Simulation summary

Within DFT-HSE06, Rb2LuGaBr3Cl3 (P1) is found to have a cell volume per atom of 35 Å3/atom.

Within PET-OMat-S (machine-learned potential), Rb3GaH6 (Fm-3m) is found to have a cell volume per atom of 18 Å3/atom.